Calculated properties

Within MACE-MPA-0 (machine-learned potential), a neutral O interstitial in PtPd2Te6 (P-3m1) (36-atom cell, from the pure elements) is found to have an E_form of -0.25 eV.